Relaxed structures from a DFT study of Mo(N(CH3)2)4 adsorbed on Mo(321) precovered with 10.8 O per nm²

They can include metastable forms and reference structures, such as a clean host or a free molecule. Learned potentials proposed many of the starting structures, and made any amorphous part.

A slab (Mo99O18), relaxed in rev-vdW-DF2 with the first 45 atoms held:
117
Lattice="13.6343 0 0 -5.9991 12.2436 0 0 0 30" pbc="T T F"
Mo 0 0 6
Mo 2.363 1.36 6
Mo 4.727 2.721 6
Mo 7.09 4.081 6
Mo 9.453 5.442 6
Mo -1.818 6.802 6
Mo 0.545 8.162 6
Mo 2.909 9.523 6
Mo 5.272 10.883 6
Mo 9.271 0.291 6.841
Mo 11.635 1.652 6.841
Mo 0.364 3.012 6.841
Mo 2.727 4.373 6.841
Mo 5.09 5.733 6.841
Mo 7.453 7.093 6.841
Mo -3.818 8.454 6.841
Mo -1.454 9.814 6.841
Mo 0.909 11.175 6.841
Mo 4.908 0.583 7.683
Mo 7.272 1.943 7.683
Mo 9.635 3.304 7.683
Mo -1.636 4.664 7.683
Mo 0.727 6.025 7.683
Mo 3.09 7.385 7.683
Mo 5.454 8.745 7.683
Mo 7.817 10.106 7.683
Mo -3.454 11.466 7.683
Mo 0.545 0.875 8.525
Mo 2.909 2.235 8.525
Mo 5.272 3.595 8.525
Mo 7.635 4.956 8.525
Mo 9.998 6.316 8.525
Mo -1.272 7.677 8.525
Mo 1.091 9.037 8.525
Mo 3.454 10.397 8.525
Mo 5.817 11.758 8.525
Mo 9.817 1.166 9.366
Mo 12.18 2.526 9.366
Mo 0.909 3.887 9.366
Mo 3.272 5.247 9.366
Mo 5.636 6.608 9.366
Mo 7.999 7.968 9.366
Mo -3.272 9.328 9.366
Mo -0.909 10.689 9.366
Mo 1.454 12.049 9.366
Mo 3.087 0.105 10.174
Mo 5.464 1.466 10.19
Mo 7.83 2.823 10.208
Mo 10.186 4.199 10.208
Mo -1.077 5.557 10.188
Mo 1.27 6.909 10.228
Mo 3.626 8.265 10.205
Mo 5.981 9.618 10.2
Mo -5.279 10.975 10.199
Mo 12.383 0.387 11.059
Mo 1.113 1.757 11.062
Mo 3.461 3.135 11.081
Mo 5.835 4.478 11.079
Mo 8.189 5.844 11.067
Mo -3.095 7.213 11.054
Mo -0.721 8.576 11.052
Mo 1.644 9.938 11.067
Mo 4 11.286 11.073
Mo 10.381 2.049 11.921
Mo -0.902 3.395 11.88
Mo 1.404 4.762 11.933
Mo 3.812 6.098 11.921
Mo 6.16 7.476 11.915
Mo 8.504 8.843 11.949
Mo -2.717 10.211 11.885
Mo -0.382 11.593 11.904
Mo 7.988 0.704 11.971
Mo 3.669 1.005 12.707
Mo 10.823 5.136 12.679
Mo -4.678 11.799 12.747
Mo 6.053 2.377 12.756
Mo 8.414 3.726 12.759
Mo -0.592 6.527 12.769
Mo 1.823 7.878 12.76
Mo 4.182 9.185 12.795
Mo 6.537 10.491 12.762
Mo 12.847 1.159 13.544
Mo 1.491 2.467 13.606
Mo 8.676 6.639 13.637
Mo -2.707 8.203 13.579
Mo -0.268 9.436 13.637
Mo 2.028 10.92 13.609
Mo 4.401 12.2 13.614
Mo 3.76 3.877 13.672
Mo 6.234 5.287 13.665
O 4.685 1.996 14.238
Mo -0.4 4.069 14.242
O 9.607 4.68 14.239
O 2.369 0.623 14.258
O 7.087 3.381 14.274
Mo 1.53 5.546 14.311
Mo 3.997 6.707 14.323
O 0.535 7.446 14.318
Mo 6.437 8.158 14.346
O 7.62 11.444 14.257
Mo 10.749 2.865 14.368
O 3.05 8.451 14.359
O 5.368 9.877 14.355
Mo -2.554 11.006 14.445
Mo 5.764 0.092 14.512
Mo 8.716 9.587 14.582
Mo 8.214 1.548 14.712
O 11.476 1.088 14.974
O 9.563 7.853 15.043
O -1.705 9.275 15.017
O 0.622 10.636 15.047
O 4.754 5.019 15.056
O 7.215 6.475 15.056
O 3.026 11.989 15.058
O 6.756 1.061 15.829
O 9.397 2.486 15.763
O -3.906 10.566 15.809
